First-principles data

gold fluoride (AuF) (space group #139) was studied in LDA (VWN), where its N(E) within ~0.2 eV of E_F equals 1.001 states/eV per atom and its average band velocity magnitude at E_F equals 2.036 10⁵ m/s.